First-principles data

Ta2Ba2O7 in Imma, No. 74, +3.6% [001]/[010] shear strain by vdW-DF2 -> energy relative to the unstrained cell 5.626 meV/atom, shear stress 3.164 GPa
KHS in P21/m, +2.4% biaxial strain in the (001) plane, other dimensions held by DFT (PBEsol) -> energy relative to the unstrained cell 3.056 meV/atom, mean in-plane stress, positive in tension 0.847 GPa
SnLa2BaO6 in R3, No. 146, uniaxial strain ε = -3% along [0001] by DFT (r2SCAN) -> energy relative to the unstrained cell 3.264 meV/atom, uniaxial stress, positive in tension -2.028 GPa
BiSbSeTe2 in P2/m, -0.75% uniaxial strain along [010] by DFT (LDA) -> energy relative to the unstrained cell 0.321 meV/atom, uniaxial stress, positive in tension -0.446 GPa
B1 NaBr, +1.12% [110]/[001] shear strain by TM -> energy relative to the unstrained cell 0.164 meV/atom, shear stress 0.187 GPa
AlCoGe in P4/nmm, No. 129, +2% isotropic strain within the (110) plane by PET-OMat-S (machine-learned potential) -> energy relative to the unstrained cell 8.788 meV/atom, mean in-plane stress, positive in tension 4.735 GPa
HgZn4Te5 in I-4m2, +1.2% shear strain between [100] and [001] by PET-OMat-S (machine-learned potential) -> energy relative to the unstrained cell 0.364 meV/atom, shear stress 0.315 GPa
HgAcO6I in P312, No. 149, +1% isotropic strain within the (10-10) plane by DFT (PBEsol) -> energy relative to the unstrained cell 1.081 meV/atom, mean in-plane stress, positive in tension 1.109 GPa
GaSc2N3 in Immm, No. 71, +2.4% biaxial strain in (001), no Poisson relaxation by SG4 -> energy relative to the unstrained cell 18.61 meV/atom, mean in-plane stress, positive in tension 11.37 GPa
AuCd-type IrMo, uniaxial strain ε = -2% along [001] by DFT (r2SCAN) (remark: doubtful) -> energy relative to the unstrained cell 9.723 meV/atom
zinc-blende Si0.5Ge0.5, [110] axis strained by +2.25%, remaining dimensions unchanged by SevenNet-l3i5 (machine-learned potential) -> energy relative to the unstrained cell 4.507 meV/atom, uniaxial stress, positive in tension 2.858 GPa
Sr2MgSb2 in Cmc21, -2.4% uniaxial strain along [001] by PET-MAD-S 1.6 (machine-learned potential) -> energy relative to the unstrained cell 1.600 meV/atom, uniaxial stress, positive in tension -0.608 GPa